Simulation summary

RPBE//rev-vdW-DF2 run on Al(CH3)3Cl* + MoO2Cl* → Al(CH3)2Cl* + MoO2(CH3)Cl* on Mo(321) (remark: close to its periodic image, so may depend on the cell's size; the barrier may be far too high, as the path may not begin at the reactant's lowest pose; only an estimate, as no saddle converged) finished: activation barrier from the separately adsorbed reactants = 0.34 eV
RPBE//rev-vdW-DF2 run on the reaction CH3C(C)C(CH2)CH3* + O* → CH3C(C)C(CH)CH3* + OH* on Ru(0001) finished: activation barrier from the separately adsorbed reactants = 1.46 eV
r2SCAN+rVV10//rev-vdW-DF2 run on elementary step cyclo[CCH(O)CH2CH2CCHCH2CH2]* + O* -> cyclo[CCH(O)CH2CH2CCHCH2CH]* + OH* on the Ir(111) surface (remark: the same calculation in rev-vdW-DF2 missed its lab check) finished: activation barrier from the separately adsorbed reactants = 1.04 eV
rev-vdW-DF2 run on Rh(CH3)(CO)2* + H* -> Rh(CO)2* + CH4* on Rh (111) (remark: this method missed its lab check) finished: activation barrier from the separately adsorbed reactants = 0.97 eV